Simulation summary

## tausonite (TiSrO₃), oxygen-site nitrogen, 1/24 substitution
optB88-vdW results
net spin magnetic moment per cell: 1 μ_B
maximum local spin moment: 0.603 μ_B